formula; symmetry; system; method; remark; result
tetragonal rutile tin dioxide; -; complex formed by an oxygen-site vacancy and a gallium atom occupying a tin lattice site, charge +2, spin 1/2, about Cs symmetry, nucleus: Sn with 6 O at 2.02 to 2.21 Å, 2.21 Å from the atom with the most spin; r2SCAN on HSE06 geometries; -; Voronoi atomic spin population ρ -0.006 electrons
perovskite BaTiO3 with 3 Y for Ba and 3 Al for Ti in 8 formula units; -; one quasi-random cell, stress-free, space group P1; DD-PBE0 on r2SCAN+rVV10 geometries; not checked against measurements; calculated energy band gap 3.79 eV
the reaction Al(C2H5)2(Cp)* → Al(C2H5)2* + (Cp)* on Al-terminated Ni2Al3(10-11); -; -; harmonic transition-state theory on RPBE//rev-vdW-DF2; "an adsorbate's ring lies on the surface, and has nearly left its metal; the barrier may be too low, as DFT didn't follow the whole path"; "log10 k_fwd (s⁻¹) at 200 °C 7.3; log10 k_fwd (s⁻¹) at 300 °C 8.0; log10 k_fwd (s⁻¹) at 400 °C 8.5"
ordered Hf0.5Zr0.5O2; Pc; sulfur atom occupying an oxygen lattice site, O site, 2 Hf + 1 Zr neighbours at a mean 2.11 Å, net moment 1 μB at charge +3 and 0 μB at charge +2, metastable form at charge +2; r2SCAN meta-GGA; "one charge is never the lowest (negative U); from an extrapolated curve; such barriers missed their lab check, and real ones can be far lower"; "electron capture barrier E_b (classical, CCD, initial charge state q = +3) 1.16 eV; activation barrier for capture of an electron at charge +3, Marcus model 1.71 eV"
diamond cubic silicon; Fd-3m; complex formed by a nickel interstitial and a substitutional boron impurity, charge 0, spin 1/2, about Cs symmetry, nucleus: Si with 4 Si at 2.35 to 2.38 Å, 4.4 Å from the atom with the most spin, mean of 2 alike; HSE06 hybrid DFT; the isotropic part lacks core polarization; "smallest-magnitude principal value of the ²⁹Si hyperfine tensor -7.31 MHz; median-magnitude eigenvalue of A(²⁹Si) -7.67 MHz; ²⁹Si principal hyperfine coupling constant of largest magnitude -11.2 MHz"
H_i near the HfO2/GaAs(110) interface; -; 5.4 Å into the amorphous HfO2 from interface 1, the upper (110) face of GaAs against HfO2, bonded to 1 O at charge +1, bonded to 2 Hf at charge -1; TASK; "one site in one model; the H stays a proton, with its electrons on the stack's own atoms; the same calculation in HSE06 missed its lab check"; spacing of the (q/q−1) and (q+1/q) charge transition levels, U_eff = ε(q/q−1) − ε(q+1/q), at q = 0 -3.34 eV
bare WC(0001), ending in W; -; ordered monolayer of the carboxylic acid C11H5F17O2 (R-COOH → RCOO* + ½ H2, R = 1H,1H,2H,2H-perfluorodecyl), packing density 2.28 molecules/nm², 1 per supercell; optB88-vdW on rev-vdW-DF2 geometries; "this kind of calculation missed its lab check; such changes were mostly too negative; noisy by about 0.05 eV; a carboxylate has bent over, and binds through its carbon too"; work function shift ΔΦ on coating -0.24 eV
MoCp/Mo(110); -; in-plane cell area 1.75 nm²; rev-vdW-DF2; a lone adsorbate has a lower form; "WF at 0.6 per nm² 4.57 eV; average Bader charge per adsorbate at a coverage of 0.6 nm⁻² 0.08 e"
reaction IrCp(CO)2* + O* → Ir(CO)2* + cyclo[CH(O)CHCHCHCH]* on Ir(100); -; -; r2SCAN+rVV10//rev-vdW-DF2; "the same calculation in rev-vdW-DF2 missed its lab check; an adsorbate's ring lies on the surface, and has nearly left its metal; a much lower path may exist"; barrier height from the separately adsorbed reactants 1.72 eV
cubic ruthenium monosilicide (RuSi); Pm-3m; tantalum interstitial; optB86b-vdW on r2SCAN geometries; "not checked against measurements; it pushes an atom of Si off its site"; dissolution energy of Ta, referenced to bulk Ta 6.46 eV
orthorhombic hafnium oxide (HfO2); Pca21; complex formed by an yttrium atom occupying a hafnium lattice site and a carbon atom occupying an oxygen lattice site, defect charge +1, O site with CN = 3, C1 point symmetry; RPBE at r2SCAN's lattice; -; mean separation of the defect's carbon atom from 2 neighbouring oxygen atoms 1.523 Å
α-quartz SiO2(10-10) with 7.6 vicinal silanols per nm²; -; "C atom (in C2H6In; bonded to 3 H and In; one of 2 alike) of the adsorbed product of the step O-H* + InMe3 → O-InMe2* + CH4, coverage 0.76 per nm²"; HSE06 ΔSCF on r2SCAN+rVV10 geometries; "its lab check passed, but had no case like this; the product may have lower forms"; C 1s binding energy (referenced to the vacuum level of the adsorbate-free surface, calibrated to one measured line) 289.42 eV